Crystal, System, Theory, Remark, Result
"aminated monoclinic HfO2(001), with 3.8 bridging NH2 and 3.8 bridging OH per nm²", "reaction Mo(CO)6 → Mo(CO)5* + CO, 1.06 nm² cell, gas at 10 Pa", transition-state theory on ωB97M-V//r2SCAN+rVV10, r2SCAN+rVV10 missed its lab check on sticking probabilities; the slab has a lower form, "log10 of the net rate per site in s⁻¹ at 150 °C, for this reaction in the absence of competing ones -8.0; log10 of the net rate per site in s⁻¹ at 250 °C, for this reaction in the absence of competing ones -6.4; log10 of the net rate per site in s⁻¹ at 350 °C, for this reaction in the absence of competing ones -5.4; log10 of the net rate per site in s⁻¹ at 450 °C, for this reaction in the absence of competing ones -4.6"
clean W(110), "reaction Hf(NMe2)4 → Hf(NMe2)3* + NMe2* (Hf(NMe2)4 = tetrakis(dimethylamido)hafnium) at a full inhibitor layer of CF3C2H4SH (bound by CF3C2H4SH → C3H4SF3* + ½ H2; 6.1 per nm²), less one molecule per cell,, in-plane cell area 1.48 nm², pressure of the gas 10 Pa", transition-state theory on rev-vdW-DF2//r2SCAN+rVV10, "not checked against measurements; a surface atom is drawn up, over an unknown barrier; from a constrained structure, not a true saddle; the final products' energy is unknown; the reference layer relaxed to a lower form; with estimated vibrations", "log10 of the net rate per site in s⁻¹ at 150 °C, for this reaction in the absence of competing ones -65.1; log10 of the net rate per site in s⁻¹ at 250 °C, for this reaction in the absence of competing ones -54.0; log10 of the net rate per site in s⁻¹ at 350 °C, for this reaction in the absence of competing ones -46.4"
"Ru(0001)-(2×2)-O (0.25 ML, hcp sites)", "reaction [C4H9S]* + Ru(EtCp)2 → EtCp* + [C4H9S]Ru(EtCp) (Ru(EtCp)2 = bis(ethylcyclopentadienyl)ruthenium) at a full inhibitor layer of butanethiol (bound by BuSH → C4H9S* + ½ H2; 5.7 per nm²), less one molecule per cell,, in-plane cell area 1.76 nm², pressure of the gas 10 Pa", transition-state theory on optB88-vdW//r2SCAN+rVV10, "not checked against measurements; an inhibitor lifts off the surface, over an unknown barrier; from a constrained structure, not a true saddle; the final products' energy is unknown; the reference layer relaxed to a lower form; with estimated vibrations", "log10 of the net rate per site in s⁻¹ at 150 °C, for this reaction in the absence of competing ones -50.0; log10 of the net rate per site in s⁻¹ at 250 °C, for this reaction in the absence of competing ones -40.5; log10 of the net rate per site in s⁻¹ at 350 °C, for this reaction in the absence of competing ones -34.0"
amorphous SiO₂ with 4.1 OH/nm², "reaction O-[C10H23Si]* + Hf(NMe2)4 → O-Hf(NMe2)3* + [C10H23Si]NMe2 (Hf(NMe2)4 = tetrakis(dimethylamido)hafnium) at a full inhibitor layer of (dimethylamino)dimethyl(octyl)silane (bound by SiMe2(nOct)(NMe2) + H* → SiC10H23* + C2H7N; 2.8 per nm²), in-plane cell area 1.45 nm², pressure of the gas 10 Pa", transition-state theory on r2SCAN+rVV10, not checked against measurements; one patch of a glass that a learned potential made; the slab has a lower form; with estimated vibrations, "log10 of the net rate per site in s⁻¹ at 150 °C, for this reaction in the absence of competing ones -28.4; log10 of the net rate per site in s⁻¹ at 250 °C, for this reaction in the absence of competing ones -24.0; log10 of the net rate per site in s⁻¹ at 350 °C, for this reaction in the absence of competing ones -21.0"
TiN(100) (clean surface), "reaction [C4H9S]* + WOCl4 → Cl* + [C4H9S]WOCl3 at a full inhibitor layer of butanethiol (bound by BuSH → C4H9S* + ½ H2; 5.6 per nm²), in-plane cell area 1.78 nm², pressure of the gas 10 Pa", transition-state theory on optB88-vdW//r2SCAN+rVV10, "not checked against measurements; from a constrained structure, not a true saddle; other bonds change too; the adsorbed precursor is ionized, so this holds only at about one per cell; the reference layer relaxed to a lower form; the top may be a constrained point on the way into the layer; with estimated vibrations", "log10 of the net rate per site in s⁻¹ at 250 °C, for this reaction in the absence of competing ones -13.4; log10 of the net rate per site in s⁻¹ at 400 °C, for this reaction in the absence of competing ones -10.8; log10 of the net rate per site in s⁻¹ at 550 °C, for this reaction in the absence of competing ones -9.1"